Computed values

Calculations on BeCO3 [Pna21] with PBE0 yield a heat of formation of -1.97 eV atom⁻¹. As measured, BeCO3 (phase not stated) has a formation enthalpy of -245 kcal/mol (298.15 K).
With r2SCAN+U, we obtain for Cs7Ni2F11 [Cmmm] a heat of formation of -2.71 eV atom⁻¹.
With r2SCAN+rVV10, we obtain for As3 Cr5 [Pnma, orthorhombic] a heat of formation of -0.20 eV atom⁻¹.
Calculations on Ni1 Pt3 Y4 [Pmm2, orthorhombic] (ISPIN = 1) with DFT (r2SCAN) yield a heat of formation of -1.10 eV atom⁻¹.